First-principles data

Cr3N in P6322, -4.5% biaxial strain in the (0001) plane | HSE06 (remark: without LO-TO splitting) | maximum zone-center phonon frequency (no LO-TO splitting): 762 cm^-1
CaCo2SiSb in I4mm, -2.4% biaxial strain in the (001) plane | LDA | mean density of states in a window of roughly ±0.2 eV centred on E_F: 0.504 states/eV per atom
Al₄InSbAs₄ in Imm2, no. 44 | PBEsol | bulk modulus K: 64 GPa
RbPSSe2 in Immm | PBEsol (remark: doubtful) | mean high-frequency relative permittivity: 5.170 | n_avg (long-wavelength limit, mean over directions): 2.274
TiHf₄Sc in Amm2, no. 38, -2.4% biaxial strain in the (100) plane | PBEsol | atomic volume: 20 Å³ per atom
LiKS in P4/nmm, no. 129 | PET-OMAD-S (machine-learned potential) | bulk modulus K: 29 GPa
CuAuMg₄ in I422, no. 97 | PET-MAD-S 1.6 (machine-learned potential) | ΔE_f: -0.3 eV/atom
BiAuCaSr in F-43m, no. 216 | BEEF-vdW | c44: 13.39 GPa | ν (Hill average): 0.267 | polycrystalline longitudinal elastic wave velocity v_l: 2.899 km/s | polycrystalline transverse sound velocity: 1.636 km/s | θ_D from the mean sound velocity: 172.5 K
Al₂VF₄ in I4/mmm, no. 139 | PBEsol | density: 2.492 g/cm^3 | ⟨d_NN⟩: 1.825 Å | a: 3.818 Å | lattice constant c: 16.54 Å
IrCoLuGe₂ in I-4m2, no. 119, on the lattice of LaCoIrGe2 | PBEsol+SOC | calculated bandgap energy: 0.0 eV
Ru₂GaV in P4/mmm, no. 123 | HSE06 | lowest optical phonon frequency at Γ (imaginary shown as negative): 137.1 cm^-1
Pd₈Si₃Ge in I4mm, no. 107 | PBEsol | mean density of states in a window of roughly ±0.4 eV centred on E_F: 0.190 states/eV per atom | Hill-averaged shear modulus G_H: 55.34 GPa | VRH Young's modulus: 151.0 GPa | max. Γ phonon freq. (computed cell): 428.4 cm^-1 | formation energy referenced to the P4/nmm phases of Pd₂Si and Pd₂Ge: 2.434 meV per atom | ν (Hill average): 0.364
NiLaO₃ in Imma, no. 74, +0.75% shear strain between [010] and [001] | PET-MAD-S 1.6 (machine-learned potential) (remark: without LO-TO splitting) | maximum zone-center phonon frequency (no LO-TO splitting): 597 cm^-1
Pt₂Rh in Immm, no. 71 | HSE06 | mean density of states in a window of roughly ±0.2 eV centred on E_F: 1.245 states/eV per atom | Fermi-surface average of v_F: 4.500 10⁵ m/s
NiK₂Sr₂O₂S₂ in I4/mmm, no. 139 | PBEsol+U | calculated bandgap energy: 0.4 eV
CuPt₂Mo in P4/mmm, no. 123 | HSE12s | bulk modulus K: 232 GPa
TiMg₄SiO₈ in F-43m, no. 216 | LDA | ΔE_f: -3.3 eV/atom
Sc₄PSe₃ in Pm-3m, no. 221, -2% biaxial strain in the (111) plane | PET-OMAD-S (machine-learned potential) | lowest optical phonon frequency at Γ (imaginary shown as negative): 74.98 cm^-1
TiPtSSe3 in P3m1 | rVV10 | bulk modulus K: 43 GPa
LaBa₃ in Fm-3m, no. 225 | r2SCAN | atomic volume: 55 Å³ per atom
AgAlTe2 in I-42d, -1.6% uniaxial strain along [110] | r2SCAN | lowest optical phonon frequency at Γ (imaginary shown as negative): 31.50 cm^-1 | mean high-frequency relative permittivity: 7.609 | n_avg (long-wavelength limit, mean over directions): 2.758
GaCl₂I in C2/m, no. 12, at 4.5 GPa | HSE06+D3 | distance from I to its farthest first-shell neighbor: 2.443 Å | relative volume variation: -27.61 %
ZnMg₅S₂Te₄ in P3m1, no. 156, +1.2% biaxial strain in the (0001) plane | HSE06 | a: 4.387 Å | lattice constant c: 21.25 Å | density: 3.571 g/cm^3 | ⟨d_NN⟩: 2.600 Å | shortest center-to-vertex distance in the S coordination polyhedron: 2.348 Å | distance from S to its farthest first-shell neighbor: 2.605 Å
SnSr₂F₈ in C2/m, no. 12 | HSE06 | ΔE_f: -3.4 eV/atom